Within non-SCC DFTB+LJ (tight binding), C24H16 [P21] (at 4 GPa) is found to have an effective mass of electrons of 8.02 m_0.
Pt4SiGe3 [Pm] was studied in r²SCAN, where its formation energy equals -0.53 eV atom⁻¹.
monoclinic BaGeAs₂O₈ [C2/m] (-1.6% isotropic strain within the (001) plane) was studied in HSE, where its absorption edge at α = 10 μm⁻¹ equals 6.532 eV, its reflectance R at λ = 589 nm equals 7.523 %, its index of refraction at 589 nm equals 1.756, its extinction coefficient at 589 nm equals 0.000, its index of refraction at 193 nm equals 2.101 and its extinction coefficient at 193 nm equals 0.132.
Within MS2, rhombohedral molybdenum triboride [R-3m] (at the lattice parameters of CrB₃) is found to have a N(E) within ~0.2 eV of EF of 0.202 states/eV per atom.
Within OFR2, tetragonal MoFe₂Pt₃ [P4/mmm] is found to have a net magnetization of 1.12 μB/atom.
orthorhombic Y₃Sc₂AlN₆ [Pmm2] was studied in r²SCAN, where its formation energy equals -1.83 eV atom⁻¹.
Within BEEF-vdW, trigonal LiYbCu₂P₂ [P-3m1] (remark: doubtful: differences from other cells or methods may come from unequal k-meshes, smearings or other settings) is found to have a N(E) within ~0.2 eV of EF of 0.059 states/eV per atom.
Within HISS, orthorhombic TiNbRh₆In₄ [Pmmm] is found to have a calculated bandgap of 0.00 eV.
trigonal Pd₂SbTe₃ [P-3m1] was studied in SG4, where its calculated bandgap equals 0.00 eV.
Within GGA-PBEsol, RbKNaSb [P-6m2] is found to have a formation energy of -0.42 eV atom⁻¹.
Within evGW0@r²SCAN, orthorhombic ZrSeTe [I2₁2₁2₁] (-0.5% [010] uniaxial strain) is found to have a calculated bandgap of 2.31 eV.
Within HISS, In4BiS3 [I4/mmm] is found to have a calculated bandgap of 0.00 eV.
Within GAM, orthorhombic FePtPd₃Cu₃ [Pmm2] is found to have a N(E) within ~0.2 eV of EF of 0.529 states/eV per atom, a spin polarization P close to the Fermi level of -32.25 % and a highest spin magnetic moment among all atomic sites of 3.336 μB.
Within MACE-MPA-0 (machine-learned potential), trigonal Ba₃ScRu₂O₉ [P-3m1] is found to have a mean atomic volume of 13.8 Å^3/atom.
Within PBEsol+SOC, tetragonal MgZrZn [P4/nmm] (at the lattice parameters of MgZrAg) is found to have a calculated bandgap of 0.00 eV.
Experimentally, Sn (α, Fd-3m) at ambient pressure has a band gap of 0.0 eV (300 K). Within r²SCAN, bcc tin (under 1.5 GPa pressure) is found to have a calculated bandgap of 0.00 eV.
Within HSE12s, tetragonal NbRu₂Al₃ [P4/mmm] is found to have a N(E) within ~0.2 eV of EF of 0.321 states/eV per atom.
Within HSE, triclinic AgAlSiTe₂Se₂ [P1] is found to have a formation energy of -0.47 eV atom⁻¹.
Ba2CdF6 [I4/mmm] was studied in SevenNet-0 (machine-learned potential), where its mean atomic volume equals 17.7 Å^3/atom.
La2AgGa [Fm-3m] was studied in SG4, where its N(E) within ~0.2 eV of EF equals 1.100 states/eV per atom, its avg. Fermi velocity vF equals 2.819 10⁵ m/s, its GH equals 16.54 GPa, its Young's modulus E in the Hill approximation equals 45.20 GPa, its C11 equals 65.91 GPa and its C12 equals 51.27 GPa.
Within SCAN0, orthorhombic AlGaS₂Te [Pmm2] ([100]–[001] shear strain: +4.5%) is found to have a calculated smallest valence-to-conduction band gap at the same k-point of 4.174 eV.
Within GGA-PBEsol, tetragonal Sr₂Zn₇Al [P-4m2] (remark: doubtful: the k-mesh, or the interpolation on it, may be too coarse) is found to have a unit-cell edge length a of 4.292 Å and a cell length c of 10.64 Å.
Within r²SCAN, tetragonal La₂Pt₄InPb₃ [P-4m2] is found to have a formation energy of -0.71 eV atom⁻¹.
orthorhombic Ta₃MnIr₄ [Cmmm] was studied in r²SCAN, where its mean atomic volume equals 15.4 Å^3/atom.